[DFT-PBE] TaWN2 (space group Imm2), shear strain of +6.75% between the [100] and [001] directions: theoretical band gap = 0.00 eV
[DFT-r2SCAN] RuCoNiSi6 (space group I4mm), 6 GPa: a = 3.731 Å, cell length c = 16.76 Å, density ρ = 5.511 g/cm3, mean nearest-neighbour (NN) spacing = 2.296 Å, shortest center-to-vertex distance in the Co coordination polyhedron = 2.263 Å, distance from Co to its farthest first-shell neighbor = 2.289 Å
[DFT-PBEsol] Ga2SeTe2, sheet, on the lattice of Sb2SeTe2 (remark: doubtful): average DOS within approximately ±0.2 eV of the Fermi level = 0.670 states/eV per atom
[HSE06@PBE] InAlN2 (space group P3m1): theoretical band gap = 1.22 eV [experiment: Al0.5In0.5N (alloy, wurtzite, P63mc): optical gap = 2.56 eV (film, sputtered on sapphire, degenerate n-type 10^20-10^21 cm-3, Burstein-Moss shifted)]